First-principles data

An inhibitor layer of pinacolborane (bound by HBpin + H* → BC6H12O2* + H2) on amorphous Al2O3 with 7.2 OH per nm² (1.11 nm² cell) was studied in r²SCAN+rVV10 (remark: this method missed its lab check on layers' densities and losses; one patch of a glass that a learned potential made; the slab has a lower form), where its saturation coverage (until sites run out or further molecules gain over 0.6 eV less than the first) equals 2.7 molecules per nm².

Within ωB97M-V//r²SCAN+rVV10, an inhibitor layer of isopropanol (bound by iPrOH + OH* → C3H7O* + H2O) on model SiOCH: methylated a-SiO$_2$, 2.8 Si-CH$_3$ nm⁻², 1.4 OH nm⁻² (1.45 nm² cell) (remark: r2SCAN+rVV10 missed its lab check on layers' densities and losses; another form might fill its gaps; one patch of a glass that a learned potential made; the slab may have a lower form; this layer may not form) is found to have a saturation coverage (until sites run out or further molecules gain over 0.5 eV less than the first) of 0.7 molecules per nm².

Within rev-vdW-DF2//r²SCAN+rVV10, an inhibitor layer of acetylacetone (enol) (bound by Hacac + OH* → C5H7O2* + H2O) on disordered RuO$_2$ adlayer on Ru(0001) with surface OH coverage of 3.8 per nm² (model of native RuOx on Ru) (1.57 nm² cell) (remark: r2SCAN+rVV10 missed its lab check on layers' densities and losses; its electronic state is in doubt; one patch of a glass that a learned potential made; sensitive to the site) is found to have a saturation coverage (until sites run out or further molecules gain over 1.2 eV less than the first) of 2.5 molecules per nm².

An inhibitor layer of trimethoxy(phenyl)silane (bound by SiPh(OMe)3 + H* → SiC8H11O2* + CH4O) on non-crystalline HfO$_2$ with 6.7 surface OH groups per square nanometer (1.19 nm² cell) was studied in rev-vdW-DF2//r²SCAN+rVV10 (remark: r2SCAN+rVV10 missed its lab check on layers' densities and losses; one patch of a glass that a learned potential made; sensitive to the site), where its saturation coverage (until sites run out or further molecules gain over 1.1 eV less than the first) equals 2.5 molecules per nm².

An inhibitor layer of aniline (bound by aniline → C6H6N* + ½ H2) on bare cobalt(0001) (1.47 nm² cell) was studied in r²SCAN+rVV10 (remark: this method missed its lab check on layers' densities and losses), where its saturation coverage (until sites run out or further molecules gain over 1.2 eV less than the first) equals 2.0 molecules per nm².

An inhibitor layer of (dimethylamino)trimethylsilane (bound by SiMe3(NMe2) + H* → SiC3H9* + C2H7N) on amorphous WO3 with 4.1 OH per nm² (a model of tungsten's native oxide) (1.46 nm² cell) was studied in rev-vdW-DF2//r²SCAN+rVV10 (remark: r2SCAN+rVV10 missed its lab check on layers' densities and losses; one patch of a glass that a learned potential made; sensitive to the site), where its saturation coverage (until sites run out or further molecules gain over 1.0 eV less than the first) equals 2.7 molecules per nm².

Within rev-vdW-DF2//r²SCAN+rVV10, an inhibitor layer of (dimethylamino)trimethylsilane (bound by SiMe3(NMe2) + H* → SiC3H9* + C2H7N) on non-crystalline TiO$_2$ with 4.1 surface OH groups per square nanometer (1.46 nm² cell) (remark: r2SCAN+rVV10 missed its lab check on layers' densities and losses; one patch of a glass that a learned potential made) is found to have a saturation coverage (until sites run out or further molecules gain over 0.7 eV less than the first) of 3.4 molecules per nm².

An inhibitor layer of butylamine (bound by BuNH2 → C4H11N*) on amorphous Si$_3$N$_4$ film surface with NH$_2$ and NH site densities of 4.3 and 4.3 nm⁻², respectively (1.16 nm² cell) was studied in HSE06-D3(BJ)//r²SCAN+rVV10 (remark: r2SCAN+rVV10 missed its lab check on layers' densities and losses; another form might fill its gaps; one patch of a glass that a learned potential made; sensitive to the site; the slab has a lower form), where its saturation coverage (until sites run out or further molecules gain over 0.5 eV less than the first) equals 1.7 molecules per nm².